Calculated properties

r2SCAN gives BeAlRhSe4 (space group Imma) a calculated band gap of 0.78 eV.
HSE06 gives NaNbSe2 (space group P6_3/mmc) a calculated band gap of 1.00 eV.
HSE06 predicts that NiPd3O8 (space group P4_332) has a calculated band gap of 3.07 eV.
r2SCAN+rVV10 predicts that Ca2In13Sb (space group P4/mmm) has a calculated band gap of 0.00 eV.